First-principles data

## Nb$_{4}$N$_{5}$ (#87), biaxially strained by +1.6% in the (001) plane
DFT-HSE06 results
mean density of states in a window of roughly ±0.2 eV centred on E$_{F}$: 0.175 states/eV per atom
strain energy: 10.43 meV/atom
half-trace of the in-plane stress tensor (compression negative): 9.006 GPa

## B2 AuMg (#221), biaxially strained by +2.25% in the (001) plane
DFT-r2SCAN results
mean density of states in a window of roughly ±0.2 eV centred on E$_{F}$: 0.270 states/eV per atom
average v$_{F}$: 14.01 10⁵ m/s
strain energy: 3.143 meV/atom
half-trace of the in-plane stress tensor (compression negative): 1.617 GPa

## Zr$_{2}$HgN (#63), lattice parameters set to Zr$_{2}$ZnN values
HISS results
mean density of states in a window of roughly ±0.2 eV centred on E$_{F}$: 0.288 states/eV per atom

## BaRhAu$_{2}$ (#166), lattice parameters set to BaRhCu$_{2}$ values
DFT-HSE06 results
mean density of states in a window of roughly ±0.2 eV centred on E$_{F}$: 0.485 states/eV per atom
average v$_{F}$: 5.514 10⁵ m/s